Crystal, Symmetry, System, Method, Remark, Formation energy [eV]
rhombohedral germanium monoselenide, "R3m, No. 160", "neutral vacant germanium site (Va_{Ge}), 32-atom cell, Ge-rich", LDA, doubtful: it includes the strain energy of another functional's geometry, 0.91
trigonal MoN (molybdenum mononitride), "P3m1, No. 156", "neutral native nitrogen interstitial (N_{i}), 36-atom cell, Mo-rich", LDA, doubtful: it includes the strain energy of another functional's geometry, 3.78
trigonal Al2GaP3 (aluminum gallium phosphide), "P3m1, No. 156", "neutral gallium-on-phosphorus antisite defect (Ga_{P}) (next to 1 Al and 3 Ga), 24-atom cell, from the pure elements", MACE-MPA-0 (machine-learned potential), -, 1.80
HfNbC2, R-3m, "neutral Nb vacancy, 28-atom cell, from the pure elements", GGA-PBEsol, -, 6.86